DFT results

SOGGA predicts that O substituting for F (site 1 of 6) in PdAgF6 (P-1) (1 in 36) (remark: doubtful: it includes the strain energy of another functional's geometry) has a substitution energy of 1.9 eV. optPBE-vdW gives cesium replacing barium in BaCa3Ir (R-3m, no. 166) (1 out of 7) (remark: doubtful: it includes the strain energy of another functional's geometry) a substitution energy of 0.5 eV. HSE predicts that gallium replacing silicon (3-fold site) in CeCoSi2 (Cmcm, no. 63) (1 out of 16) (remark: doubtful: it includes the strain energy of another functional's geometry) has a substitution energy of 0.6 eV. rVV10 predicts that Au substituting for Bi (3-fold site) in laitakarite (Bi4Se3) (R-3m) (1 in 16) has a substitution energy of 0.8 eV. optB88-vdW predicts that zinc replacing manganese in MnCo2Al (Fm-3m, no. 225) (1 out of 8) (remark: doubtful: it includes the strain energy of another functional's geometry) has a substitution energy of 0.7 eV. DFT-LDA gives cadmium replacing palladium in PdTl2 (I4/mcm, no. 140) (1 out of 8) (remark: doubtful: it includes the strain energy of another functional's geometry) a substitution energy of 0.8 eV. GGA-PBEsol gives Cu substituting for Ni in Ni2InO4 (I41/amd) (1 in 8) (remark: doubtful) a substitution energy of 0.6 eV. AM05 gives fluorine replacing oxygen (site 3 of 4) in ordered Mg0.5Zn0.5O (Cmmm, no. 65) (1 out of 12) (remark: doubtful: it includes the strain energy of another functional's geometry) a substitution energy of 1.0 eV. OFR2 predicts that potassium replacing strontium in Sr2Pt3Sn (R-3m, no. 166) (1 out of 8) has a substitution energy of 1.3 eV. PET-MAD-S 1.6 (machine-learned potential) predicts that tin replacing gallium in AuAg4Ga (Amm2, no. 38) (1 out of 6) has a substitution energy of 0.2 eV. HSE predicts that Ga substituting for Zn (next to 10 Zn) in MgNiZn11 (P-1) (1 in 22) has a substitution energy of 0.2 eV. HSE predicts that yttrium replacing lanthanum (next to 3 S and 3 Se) in La8AsSe4S3 (R-3m, no. 166) (1 out of 16) has a substitution energy of 0.5 eV.